1. Ir3PdNi4 (Pmm2): PET-OMat-S (machine-learned potential) min. optical phonon freq. at Γ (imag. as negative) 50.72 cm⁻¹
2. In$_{2}$Rh (No. 225): PET-OMat-S (machine-learned potential) min. optical phonon freq. at Γ (imag. as negative) 135.3 cm⁻¹
3. PtIrMnTi (No. 47): MACE-MPA-0 (machine-learned potential) min. optical phonon freq. at Γ (imag. as negative) 106.7 cm⁻¹
4. C$_{5}$H$_{10}$N$_{2}$NiO$_{8}$ (No. 2): BEEF-vdW min. optical phonon freq. at Γ (imag. as negative) 45.72 cm⁻¹
5. CuGa4AlTe8 (P-42m): PET-OMat-S (machine-learned potential) min. optical phonon freq. at Γ (imag. as negative) 42.30 cm⁻¹
6. Lu3Pb7 (Cmmm): GGA-PBEsol min. optical phonon freq. at Γ (imag. as negative) 26.92 cm⁻¹
7. InAg$_{4}$Ba$_{2}$Ge$_{3}$ (No. 115): GGA-PBEsol min. optical phonon freq. at Γ (imag. as negative) 45.42 cm⁻¹
8. LiTiIrSn (F-43m): GGA-PBEsol min. optical phonon freq. at Γ (imag. as negative) 172.5 cm⁻¹, average high-frequency dielectric constant 19.56, long-wavelength refractive index n$_{∞}$ averaged over polarisation directions 4.422, n$_{e}$ − n$_{o}$ 0.000